| Formula | Space group | Functional | Lowest optical phonon frequency at Γ [cm⁻¹] |
|---|---|---|---|
| PbNiB2O6 | R-3, #148 | r2SCAN+U | 160 |